Computed values

## CsSrAcBr6 (space group No. 163)
r2SCAN+rVV10 results
absolute value of the nuclear quadrupole coupling constant of bromine: 33.6 MHz
highest zero-field quadrupole resonance frequency of the Br nuclei: 17.9 MHz

## BaAc2BeS5 (space group I4/mcm)
r2SCAN meta-GGA results
absolute value of the nuclear quadrupole coupling constant of beryllium: 0.096 MHz
highest zero-field quadrupole resonance frequency of the Be nuclei: 0.048 MHz
Ac-site Vzz: -10.8 ×10²¹ V/m²
actinium electric field gradient (EFG) asymmetry parameter: 0.75

## CaLa2Al2 (space group No. 65)
r2SCAN meta-GGA results
absolute value of the nuclear quadrupole coupling constant of lanthanum: 32.7 MHz
highest zero-field quadrupole resonance frequency of the La nuclei: 7.00 MHz
Al-site Vzz: -0.17 ×10²¹ V/m²
aluminum electric field gradient (EFG) asymmetry parameter: 0.50
absolute value of the nuclear quadrupole coupling constant of aluminum: 0.603 MHz
highest zero-field quadrupole resonance frequency of the Al nuclei: 0.173 MHz

## Cu2Ge (space group No. 139)
r2SCAN meta-GGA results
absolute value of the nuclear quadrupole coupling constant of germanium: 46.8 MHz
highest zero-field quadrupole resonance frequency of the Ge nuclei: 7.81 MHz

## VMo2Si6 (space group No. 21)
r2SCAN meta-GGA results
absolute value of the nuclear quadrupole coupling constant of molybdenum: 1.84 MHz
highest zero-field quadrupole resonance frequency of the Mo nuclei: 0.548 MHz

## K2Hg3Ta2S8 (space group No. 5)
r2SCAN+rVV10 results
absolute value of the nuclear quadrupole coupling constant of tantalum: 313 MHz
highest zero-field quadrupole resonance frequency of the Ta nuclei: 63.5 MHz

## Ni2CuZn (space group No. 123)
r2SCAN meta-GGA results
absolute value of the nuclear quadrupole coupling constant of copper: 11.1 MHz
highest zero-field quadrupole resonance frequency of the Cu nuclei: 5.55 MHz
Zn-site Vzz: -0.90 ×10²¹ V/m²
zinc electric field gradient (EFG) asymmetry parameter: 0.00
absolute value of the nuclear quadrupole coupling constant of zinc: 2.66 MHz
highest zero-field quadrupole resonance frequency of the Zn nuclei: 0.797 MHz

## BaGaB4O8(OH)·H2O (space group No. 2)
r2SCAN meta-GGA results
absolute value of the nuclear quadrupole coupling constant of gallium: 9.12 MHz
highest zero-field quadrupole resonance frequency of the Ga nuclei: 4.68 MHz